Calculated properties

Calculations on gaseous OsS3⁻ (doublet, anion of: osmium trisulfide) with B2GP-PLYP-D3(BJ)//ωB97X-D3(BJ) yield an electronic energy of the quartet relative to the doublet of 0.78 eV.

With r²SCAN, we obtain for a Ga atom (bonded to 4 O at 1.79 to 1.93 Å) in a-InGaZnO (In:Ga:Zn = 1:3:6) (defect-free, quenched sample 2) (remark: such values missed their lab check; a learned potential made the glass; the sign means little, as η is near 1) a ⁷¹Ga QCC (C_Q) of 25.6 MHz and an electric field gradient asymmetry parameter of 0.93.

With B2GP-PLYP-D3(BJ)//ωB97X-D3(BJ), we obtain for gaseous TiCl(NH2) (name: amidochlorotitanium) (remark: not checked against measurements; spin-contaminated) a vertical electron affinity EA_v of 0.58 eV, an EA (adiabatic) of 0.67 eV and a VDE of the anion of 0.70 eV.

With r²SCAN-D4//ωB97X-D3(BJ), we obtain for the ligand redistribution AlCl3(g) + Al(CH3)3(g) → Al(CH3)Cl2(g) + Al(CH3)2Cl(g) (remark: not checked against measurements) a ΔrH(298 K) of -35.6 kJ/mol.